Computed values

Calculations on MnCo2Pd9 in P4/mmm (on the lattice of MnCo2Ni9) with HSE03 yield a computed energy gap of 0.00 eV.
Calculations on Pd9Fe7 in I4/mmm (-0.5% biaxial strain in the (110) plane) with PBEsol+DMFT (remark: not the ground state) yield a computed energy gap of 0.00 eV.
Calculations on Au2Cs4PSb in Amm2 with optB88-vdW yield a computed energy gap of 0.94 eV.
Calculations on Co3N in P6322 (+1.6% biaxial strain in the (10-10) plane) with HSEsol yield a computed energy gap of 0.00 eV.